{"compound": "Hf2CuAl3 intermetallic", "space_group": "P6_3/mmc, hexagonal", "method": "r2SCAN, from the Fermi surface", "mean plasma frequency [eV]": 3.40}
{"compound": "Gd12Al17Si3O45N3", "space_group": "P1, triclinic", "method": "r2SCAN", "volume [Å³/atom]": 11.1}
{"compound": "MgScHf3TiTa2N10", "space_group": "Cm", "method": "r2SCAN", "magnetic moment [μB/atom]": 0.00}
{"compound": "Bi2O3", "space_group": "P-1", "system": "no spin", "expt.": "Bi2O3 (P21/c): formation enthalpy = -573.9 kJ/mol", "method": "r2SCAN", "formation energy [eV/atom]": -1.25}
{"compound": "Ta3Ga2N2", "space_group": "P-6m2", "method": "r2SCAN", "bulk modulus [GPa]": 220}
{"compound": "RaTi3Bi5 intermetallic", "space_group": "P6/mmm, hexagonal", "method": "r2SCAN+rVV10", "magnetic moment [μB/atom]": 0.00}
{"compound": "nickel tantalum oxide Ni3Ta7O20", "space_group": "P-1, triclinic", "system": "(001) surface plane", "method": "r2SCAN", "surface energy [J/m2]": 1.23}
{"compound": "Os3Ir intermetallic", "space_group": "Pmmn, orthorhombic", "method": "r2SCAN", "volume [Å³/atom]": 14.0}
{"compound": "Y2Pt intermetallic", "space_group": "Pnma, orthorhombic", "method": "r2SCAN", "formation energy [eV/atom]": -1.00}
{"compound": "gadolinium titanium niobate", "space_group": "Pna2_1, orthorhombic", "method": "r2SCAN", "formation energy [eV/atom]": -3.38}
{"compound": "GeSiS3", "space_group": "Pc, monoclinic", "method": "r2SCAN+rVV10", "formation energy [eV/atom]": -0.53}
{"compound": "yttrium copper oxide Y2CuO4", "space_group": "Cmce, orthorhombic", "method": "r2SCAN+U (on a learned potential's structures, which DFT didn't relax again where its forces were small, with any size correction from that potential's own relaxations)", "migration barrier for O by vacancies in all three directions [eV]": 1.24}
{"compound": "(110)-oriented nickel digermanide surface", "space_group": "P4/mbm, tetragonal", "system": "non-spin-polarized", "method": "r2SCAN", "surface energy [J/m2]": 0.92}
{"compound": "H2BPO5", "space_group": "P1", "system": "(001) surface", "method": "r2SCAN+rVV10", "remark": "may be polar", "surface energy [J/m2]": 0.79}
{"compound": "Ca2C3", "space_group": "C2/m", "method": "HSE06", "computed band gap [eV]": 1.77}
{"compound": "BaBi2O6", "space_group": "P-31m", "method": "an optimally tuned hybrid (PBE-based)", "tuned share of exact exchange at short range [%]": 19.9, "spread of the Wannier function that it's tuned on [Å²]": 3.09}
{"compound": "CdAl", "space_group": "P-3m1", "method": "r2SCAN+rVV10", "computed band gap [eV]": 0.00}
{"compound": "La2BeSiO2", "space_group": "P6_3/mmc, hexagonal", "method": "r2SCAN", "bulk modulus [GPa]": 99}
{"compound": "NbV3O10", "space_group": "P21", "method": "r2SCAN", "shear modulus [GPa]": 36, "Young's modulus [GPa]": 81}
{"compound": "mercury tungstate", "space_group": "Pbcn, orthorhombic", "method": "HSE06", "computed least direct gap [eV]": 3.62}
{"compound": "gallium titanium oxide GaTi17O36", "space_group": "I-4m2, tetragonal", "method": "r2SCAN", "magnetic moment [μB/atom]": 0.00}
{"compound": "La4GeTe4", "space_group": "Cmce, orthorhombic", "method": "r2SCAN+D4", "shear modulus [GPa]": 27, "Young's modulus [GPa]": 70}
{"compound": "Na2Si6O13", "space_group": "P21", "method": "HSE06", "computed least direct gap [eV]": 6.80}
{"compound": "ZrNiPd2 intermetallic", "space_group": "P6_3/mmc, hexagonal", "method": "r2SCAN", "density [g/cm³]": 10.03, "energy above competing phases [meV/atom]": 44, "cohesive energy [eV/atom]": 5.30, "states at Fermi level [per eV per atom]": 0.36}
{"compound": "strontium scandium niobium oxide Sr2ScNbO6", "space_group": "P2_1/c, monoclinic", "method": "r2SCAN", "magnetic moment [μB/atom]": 0.00}
{"compound": "calcium yttrium oxide CaY2O2", "space_group": "I4/mmm, tetragonal", "method": "r2SCAN+rVV10", "energy of the cheapest swap of two unlike atoms [eV]": 1.13}
{"compound": "MgTaAl2 intermetallic", "space_group": "P4/mmm, tetragonal", "method": "r2SCAN", "density [g/cm³]": 6.13, "energy above competing phases [meV/atom]": 157, "cohesive energy [eV/atom]": 4.32, "states at Fermi level [per eV per atom]": 0.43}
{"compound": "Li3Ga7Ge6N16", "space_group": "P6_3, hexagonal", "method": "r2SCAN", "magnetic moment [μB/atom]": 0.00}
{"compound": "(11-1)-oriented monoclinic hafnium oxide surface", "method": "r2SCAN+rVV10", "surface energy [J/m2]": 1.49}
{"compound": "Co2NiPt4Au2 intermetallic", "space_group": "C2/m, monoclinic", "method": "r2SCAN", "formation energy [eV/atom]": 0.02}
{"compound": "hexagonal gadolinium indate", "method": "HSE06", "computed least direct gap [eV]": 3.67}
{"compound": "nickel copper silicide Ni2CuSi", "space_group": "P4/mmm, tetragonal", "method": "r2SCAN", "shear modulus [GPa]": 57.8, "Young's modulus [GPa]": 158}